| formula | space group | case | method | remark | maximum zone-center phonon frequency (no LO-TO splitting) [cm-1] |
|---|---|---|---|---|---|
| fluorite-type platinum dialuminide | - | +1% biaxial strain in the (001) plane | MEAM (force field) | without LO-TO splitting | 431 |
| ordered Sn₀.₂Si₀.₈C | I4̄ | - | MACE-MPA-0 (machine-learned potential) | without LO-TO splitting | 776 |
| WC-type molybdenum mononitride | - | -1% uniaxial strain along [1-100] | DFT (LDA) | without LO-TO splitting | 534 |
| BiInN₂ | P4/mmm | - | PET-MAD-S 1.6 (machine-learned potential) | without LO-TO splitting | 233 |
| Zr₃GeO₈ | Cmmm | - | MACE-MPA-0+D3(BJ) (machine-learned potential) | without LO-TO splitting | 756 |
| Mo3RuPd2Si3 | P3m1 | - | PET-OMat-S (machine-learned potential) | without LO-TO splitting | 320 |
| ordered Cd₀.₂₅Zn₀.₇₅O | Amm2 | - | DFT-PBEsol | without LO-TO splitting | 572 |
| AuBiAsCl | R3m | - | PBE+D3(BJ) | without LO-TO splitting | 279 |